According to r2SCAN+rVV10, Mg,O-codoped wurtzite Al0.67Sc0.33N with 8.33% of the cation sites occupied by Mg and 8.33% of the anion sites by O (single-domain, fully relaxed Al28Sc16Mg4N44O4 supercell, one special quasi-random structure) (remark: not checked against measurements) has a piezoelectric stress constant e33 of 2.92 C/m², a piezoelectric stress constant e31 of -0.83 C/m², a piezoelectric stress constant e15 of -0.23 C/m² and a piezoelectric modulus e31,f of a laterally clamped film of -2.98 C/m².
At the DFT (r2SCAN) level, polar orthorhombic (Pca21) ZrO2 with Al on 6.25% of the cation sites, Sc on 6.25% of the cation sites and compensating vacancies on 3.12% of the O sites (stress-free, one quasi-random Zr28Al2Sc2O62 cell, single domain, axis 1 the long one and 3 along the polarization as counted from fluorite) (remark: not checked against measurements; the polar phase is strongly distorted; a more distorted form of the stress-free polar phase is lower) shows a piezoelectric stress constant e33 of -1.98 C/m², a piezoelectric stress constant e31 of -0.73 C/m², a piezoelectric stress constant e32 of -1.64 C/m², a piezoelectric stress constant e15 of -0.03 C/m² and a piezoelectric stress constant e24 of 0.88 C/m².
At the DFT-LDA level, wurtzite GaN co-doped with Sr (4.17% of cation sites) and Zr (4.17% of cation sites) (single-domain, fully relaxed Ga44Sr2Zr2N48 supercell, one special quasi-random structure) (remark: not checked against measurements) shows a piezoelectric stress constant e33 of 1.03 C/m², a piezoelectric stress constant e31 of -0.48 C/m², a piezoelectric stress constant e15 of -0.34 C/m² and a piezoelectric modulus e31,f of a laterally clamped film of -0.81 C/m².
At the hybrid DFT (HSE06) level, polar orthorhombic Hf0.5Zr0.5O2 (space group Pca2_1) with 6.25% of the cations replaced by Ca and 12.5% by Nb (fully relaxed, one Hf13Zr13Nb4Ca2O64 special quasirandom structure (SQS), single-domain, x_1 along the long axis and x_3 along P, with P referenced to fluorite) (remark: not checked against measurements) shows a piezoelectric stress constant e33 of -1.69 C/m², a piezoelectric stress constant e31 of -2.57 C/m², a piezoelectric stress constant e32 of -1.85 C/m², a piezoelectric stress constant e15 of -0.29 C/m² and a piezoelectric stress constant e24 of 0.86 C/m².
According to r2SCAN+rVV10, ZnO (wurtzite), Mg content 33.3% of cation sites ((0001) film, -1% biaxial strain, one Zn32Mg16O48 SQS, single-domain) (remark: not checked against measurements) has a piezoelectric stress constant e33 of 1.29 C/m², a piezoelectric stress constant e31 of -0.70 C/m², a piezoelectric stress constant e15 of -0.53 C/m² and a piezoelectric modulus e31,f of a laterally clamped film of -1.36 C/m².
At the DFT (r2SCAN) level, wurtzite AlN co-doped with Ca (16.7% of cation sites) and Hf (16.7% of cation sites) ((0001) film, -3% biaxial strain, one Al32Ca8Hf8N48 SQS, single-domain) (remark: not checked against measurements) shows a piezoelectric stress constant e33 of 0.97 C/m², a piezoelectric stress constant e31 of -0.85 C/m², a piezoelectric stress constant e15 of -0.56 C/m² and a piezoelectric modulus e31,f of a laterally clamped film of -1.26 C/m².
At the DFT-LDA level, La-doped polar orthorhombic Hf0.5Zr0.5O2 (Pca2₁) with La on 6.25% of cation sites and charge-compensating vacancies on 1.56% of O sites ((111) film with εxx = εyy = -1% in the film plane, one quasirandom Hf15Zr15La2O63 supercell, monodomain, index 1 for the long axis, index 3 for the polarization direction relative to fluorite) (remark: not checked against measurements) shows a piezoelectric stress constant e33 of -1.82 C/m², a piezoelectric stress constant e31 of -0.98 C/m², a piezoelectric stress constant e32 of -1.58 C/m², a piezoelectric stress constant e15 of -0.16 C/m² and a piezoelectric stress constant e24 of 0.72 C/m².
According to DFT (PBEsol), Ce-substituted Pca2₁ Hf0.5Zr0.5O2, 6.25% of cation sites ((001) film with εxx = εyy = -3% in the film plane, one quasirandom Hf15Zr15Ce2O64 supercell, monodomain, index 1 for the long axis, index 3 for the polarization direction relative to fluorite) (remark: not checked against measurements; functionals disagree widely) has a piezoelectric stress constant e33 of -0.58 C/m².
At the hybrid DFT (HSE06) level, wurtzite AlN co-doped with Li (8.33% of cation sites) and Ta (8.33% of cation sites) (single-domain, fully relaxed Al40Li4Ta4N48 supercell, one special quasi-random structure) (remark: not checked against measurements) shows a piezoelectric stress constant e33 of 2.20 C/m², a piezoelectric stress constant e31 of -0.63 C/m², a piezoelectric stress constant e15 of -0.25 C/m² and a piezoelectric modulus e31,f of a laterally clamped film of -1.65 C/m².
According to DFT-LDA, orthorhombic Pca2_1 Hf0.5Zr0.5O2 with La and Ce on 6.25% and 3.12% of the cation sites and compensating V_O on 1.56% of the O sites (fully relaxed, one Zr15Hf14La2CeO63 special quasirandom structure (SQS), single-domain, x_1 along the long axis and x_3 along P, with P referenced to fluorite) (remark: not checked against measurements) has a piezoelectric stress constant e33 of -1.55 C/m², a piezoelectric stress constant e31 of -0.73 C/m², a piezoelectric stress constant e32 of -1.38 C/m², a piezoelectric stress constant e15 of -0.07 C/m² and a piezoelectric stress constant e24 of 0.75 C/m².
At the DFT (PBEsol) level, wurtzite GaN co-doped with Sr (8.33% of cation sites) and Ti (8.33% of cation sites) (single-domain, fully relaxed Ga40Sr4Ti4N48 supercell, one special quasi-random structure) (remark: not checked against measurements) shows a piezoelectric stress constant e33 of 0.84 C/m², a piezoelectric stress constant e31 of -0.34 C/m², a piezoelectric stress constant e15 of -0.30 C/m² and a piezoelectric modulus e31,f of a laterally clamped film of -0.63 C/m².
According to DFT-LDA, wurtzite Al0.75Sc0.25N co-doped with Mg (4.17% of cation sites) and Si (4.17% of cation sites) (single-domain, fully relaxed Al32Sc12Si2Mg2N48 supercell, one special quasi-random structure) (remark: not checked against measurements) has a piezoelectric stress constant e33 of 2.50 C/m², a piezoelectric stress constant e31 of -0.78 C/m², a piezoelectric stress constant e15 of -0.31 C/m² and a piezoelectric modulus e31,f of a laterally clamped film of -2.26 C/m².